With r2SCAN with HSE06's shift, we obtain for non-crystalline Si24.2Mg16.8O46.6N12.4 (remark: a learned potential made the glass) a calculated Tauc optical gap of 5.498 eV and a refractive index at a wavelength of 633 nm of 1.671. With r2SCAN with HSE06's shift, we obtain for amorphous Ge73Si11Zn10Ti6 oxide (remark: a learned potential made the glass) a calculated Tauc optical gap of 4.695 eV and a refractive index at a wavelength of 633 nm of 1.693. With r2SCAN with HSE06's shift, we obtain for non-crystalline Ta15.9W7.1Ge5.4O71.7 (remark: a learned potential made the glass) a calculated Tauc optical gap of 4.367 eV and a refractive index at a wavelength of 633 nm of 1.975. Calculations on non-crystalline antimony-tellurium-selenium (47 at.% Sb, 20 at.% Te and 33 at.% Se) with r2SCAN with HSE06's shift (remark: a learned potential made the glass; this method failed a lab check: Tauc gap, between like materials) yield a calculated Tauc optical gap of 0.780 eV. Calculations on amorphous Si91B9 oxide with r2SCAN with HSE06's shift (remark: a learned potential made the glass) yield a calculated Tauc optical gap of 8.314 eV and a refractive index at a wavelength of 633 nm of 1.464. Calculations on amorphous Ge31Ga11Se48Te10 with r2SCAN with HSE06's shift (remark: a learned potential made the glass; this method failed a lab check: Tauc gap, between like materials) yield a calculated Tauc optical gap of 1.134 eV. With r2SCAN with HSE06's shift, we obtain for non-crystalline germanium-selenium-sulfur (16 at.% Ge, 75 at.% Se and 9 at.% S) (remark: a learned potential made the glass; this method failed a lab check: Tauc gap, between like materials) a calculated Tauc optical gap of 1.705 eV. Calculations on amorphous Ta84Hf16 oxide with r2SCAN with HSE06's shift (remark: a learned potential made the glass) yield a calculated Tauc optical gap of 4.651 eV and a refractive index at a wavelength of 633 nm of 2.121. Calculations on non-crystalline Hf16.8Ta9.5Ti5.4O68.3 with r2SCAN with HSE06's shift (remark: a learned potential made the glass) yield a calculated Tauc optical gap of 4.445 eV and a refractive index at a wavelength of 633 nm of 2.158. With r2SCAN with HSE06's shift, we obtain for non-crystalline Si28.6Ba7.1O64.3 (remark: a learned potential made the glass) a calculated Tauc optical gap of 6.370 eV and a refractive index at a wavelength of 633 nm of 1.545. With r2SCAN with HSE06's shift, we obtain for non-crystalline Al20.8P10.2Na8.2O60.8 (remark: a learned potential made the glass) a calculated Tauc optical gap of 6.221 eV and a refractive index at a wavelength of 633 nm of 1.542. With r2SCAN with HSE06's shift, we obtain for glassy Hf0.79Y0.21O0.83N0.71 (remark: a learned potential made the glass) a calculated Tauc optical gap of 3.126 eV and a refractive index at a wavelength of 633 nm of 2.418. With r2SCAN with HSE06's shift, we obtain for non-crystalline (Ti0.47Si0.27Hf0.26)O2 (remark: a learned potential made the glass) a calculated Tauc optical gap of 4.363 eV and a refractive index at a wavelength of 633 nm of 1.994. With r2SCAN with HSE06's shift, we obtain for non-crystalline gallium-germanium-tellurium-selenium (9 at.% Ga, 31 at.% Ge, 27 at.% Te and 33 at.% Se) (remark: a learned potential made the glass; this method failed a lab check: Tauc gap, between like materials) a calculated Tauc optical gap of 0.726 eV. With r2SCAN with HSE06's shift, we obtain for non-crystalline germanium-silicon-tellurium (29 at.% Ge, 37 at.% Si and 34 at.% Te) (remark: a learned potential made the glass; this method failed a lab check: Tauc gap, between like materials) a calculated Tauc optical gap of 0.598 eV. With r2SCAN with HSE06's shift, we obtain for non-crystalline Si21.2P6.6B3Al2.3O66.9 (remark: a learned potential made the glass) a calculated Tauc optical gap of 7.587 eV and a refractive index at a wavelength of 633 nm of 1.487. Calculations on non-crystalline Ta11.5Ge9.2W8O71.3 with r2SCAN with HSE06's shift (remark: a learned potential made the glass) yield a calculated Tauc optical gap of 4.321 eV and a refractive index at a wavelength of 633 nm of 1.866. With r2SCAN with HSE06's shift, we obtain for glassy HfO2–Ta2O5–Al2O3–ZrO2 (47.1 mol% HfO2, 19 mol% Ta2O5, 11.8 mol% Al2O3, 22.2 mol% ZrO2) (remark: a learned potential made the glass) a calculated Tauc optical gap of 4.880 eV and a refractive index at a wavelength of 633 nm of 2.084. With r2SCAN with HSE06's shift, we obtain for non-crystalline germanium-tellurium-selenium (31 at.% Ge, 6 at.% Te and 63 at.% Se) (remark: a learned potential made the glass; this method failed a lab check: Tauc gap, between like materials) a calculated Tauc optical gap of 1.378 eV. With r2SCAN with HSE06's shift, we obtain for non-crystalline Ta23.5Y7O69.4 (remark: a learned potential made the glass) a calculated Tauc optical gap of 4.765 eV and a refractive index at a wavelength of 633 nm of 2.091. Calculations on non-crystalline Ta18.6Mg12.8Hf3.1O65.5 with r2SCAN with HSE06's shift (remark: a learned potential made the glass) yield a calculated Tauc optical gap of 4.803 eV and a refractive index at a wavelength of 633 nm of 2.010. Calculations on non-crystalline Si35.1Ca7.7O15.4N41.7 with r2SCAN with HSE06's shift (remark: a learned potential made the glass) yield a calculated Tauc optical gap of 4.692 eV and a refractive index at a wavelength of 633 nm of 1.919. Calculations on non-crystalline Si38.7B2.5O14.1N44.7 with r2SCAN with HSE06's shift (remark: a learned potential made the glass) yield a calculated Tauc optical gap of 4.991 eV and a refractive index at a wavelength of 633 nm of 1.917. Calculations on non-crystalline Si25.6B6.6K4.4O63.4 with r2SCAN with HSE06's shift (remark: a learned potential made the glass) yield a calculated Tauc optical gap of 7.265 eV and a refractive index at a wavelength of 633 nm of 1.475. Calculations on non-crystalline (Zr0.36Hf0.33Si0.31)O2 with r2SCAN with HSE06's shift (remark: a learned potential made the glass) yield a calculated Tauc optical gap of 5.572 eV and a refractive index at a wavelength of 633 nm of 1.932. With r2SCAN with HSE06's shift, we obtain for non-crystalline Al19P8.1Si8.1O64.9 (remark: a learned potential made the glass) a calculated Tauc optical gap of 6.650 eV and a refractive index at a wavelength of 633 nm of 1.542. With r2SCAN with HSE06's shift, we obtain for non-crystalline tin-germanium-arsenic-tellurium (5 at.% Sn, 26 at.% Ge, 19 at.% As and 50 at.% Te) (remark: a learned potential made the glass; this method failed a lab check: Tauc gap, between like materials) a calculated Tauc optical gap of 0.492 eV. Calculations on amorphous Ge55Si45 oxide with r2SCAN with HSE06's shift (remark: a learned potential made the glass) yield a calculated Tauc optical gap of 5.461 eV and a refractive index at a wavelength of 633 nm of 1.542. Calculations on amorphous Ti42Bi33Nb25 oxide with r2SCAN with HSE06's shift (remark: a learned potential made the glass) yield a calculated Tauc optical gap of 3.785 eV and a refractive index at a wavelength of 633 nm of 2.356. With r2SCAN with HSE06's shift, we obtain for non-crystalline Hf29.8Sc2.8Si2.5O57.1N7.8 (remark: a learned potential made the glass) a calculated Tauc optical gap of 4.366 eV and a refractive index at a wavelength of 633 nm of 2.165. With r2SCAN with HSE06's shift, we obtain for amorphous Al69Zr14Si11Ta6 oxide (remark: a learned potential made the glass) a calculated Tauc optical gap of 5.499 eV and a refractive index at a wavelength of 633 nm of 1.779. Calculations on non-crystalline (Al0.78Y0.22)2O3 with r2SCAN with HSE06's shift (remark: a learned potential made the glass) yield a calculated Tauc optical gap of 5.668 eV and a refractive index at a wavelength of 633 nm of 1.729.